| Crystal | Symmetry | Method | Result |
|---|---|---|---|
| B3 Ce1 Ru6 | P-6 | DFT (r2SCAN) | calculated electronic band gap 0.00 eV |
| Sc2Fe3Ir | R-3m | DFT (r2SCAN) | largest atomic magnetic moment 2.75 μB; μ_0M 0.84 T; magnitude of the spin polarisation of the Fermi-level density of states 29 %; FM stabilisation energy against the most favourable competing order 88 meV per magnetic atom |
| Ag1 Te2 Y1 | P3m1 | hybrid DFT (HSE06) | formation enthalpy -1.12 eV/atom |
| Nb2 Ti1 | P4/nmm | DFT-PBE | density 7.26 g/cm^3; ΔE vs. competing phases 32 meV atom⁻¹; cohesive energy of the solid 6.39 eV/atom; DOS(E_F) 1.82 per eV per atom |